Within r²SCAN, ordered PdSn0.25Ge0.75 [No. 6] is found to have a mean Bader charge (Pd) of -0.42 e, a mean Bader charge (Sn) of 0.66 e and a mean Bader charge (Ge) of 0.34 e.
NpKRbBr6 [No. 163] was studied in r2SCAN+rVV10, where its mean electron mass equals 45.00 m_e.
Within r²SCAN, SrCaSn6 [P-6m2] is found to have an energy of formation of -0.34 eV/atom.
Within r2SCAN+rVV10, strontium hydride iodide [No. 129] is found to have a field gradient Vzz (Sr) of 3.61 ×10²¹ V/m², a field gradient's asymmetry (Sr) of 0.00, a quadrupole coupling size (Sr) of 26.6 MHz, a highest NQR line (Sr) of 4.43 MHz, a field gradient Vzz (H) of -0.051 ×10²¹ V/m² and a field gradient's asymmetry (H) of 0.00.
Within r²SCAN, Hg2La [No. 191] is found to have a resistivity times mean free path along worst axis of 19.4 ×10⁻¹⁶ Ω m² and a spin polarisation of current of 13 %.
CePbTlCl6 [No. 163] was studied in r2SCAN+U, where its electron density of states mass equals 34 m_e, its effective density of conduction states at 300 K equals 4.9e+21 per cm³, its distance to the next conduction band of its spin equals 0.00 eV, its distance to the conduction bottom of the other spin equals 0.82 eV, its hole density of states mass equals 24 m_e and its effective density of valence states at 300 K equals 3e+21 per cm³.
LaSr3B24 [No. 65] was studied in r²SCAN, where its permittivity at 633 nm (ε1) equals 7.6 and its permittivity at 633 nm (ε2) equals 0.65.
CsI7Br12 [No. 2] was studied in r2SCAN+rVV10, where its nearest neighbours (I–Br) equals 2.57 Å and its nearest neighbours (Cs–Br) equals 3.67 Å.